{"formula": "MoCoAl2", "sg": "P4/mmm", "xc": "optB88-vdW", "remark": "not the ground state; doubtful", "energy of formation [eV/atom]": -0.2}
{"formula": "Sn2ZrS3Se3", "sg": "R3, #146", "xc": "r2SCAN+D3(BJ)", "energy of formation [eV/atom]": -0.9}
{"formula": "InPt2Si2", "sg": "C2/m", "xc": "r2SCAN+rVV10", "energy of formation [eV/atom]": -0.5}
{"formula": "Mg2Ga", "sg": "P63/mmc", "xc": "TM", "energy of formation [eV/atom]": -0.1, "experimental value": "Mg2Ga (P-62c): formation enthalpy -35.1 kJ/mol (referred to solid Mg and solid Ga)"}